Calculated properties

Q: What does PBE+U give for Ba$_{3}$LaFeO$_{6}$ in R$\bar{3}$c?
A: The net magnetization is 0.46 μB/atom.

Q: What does PBE+U give for BaGdSi$_{4}$N$_{7}$ in P6$_{3}$mc?
A: The net magnetization is 0.54 μB/atom.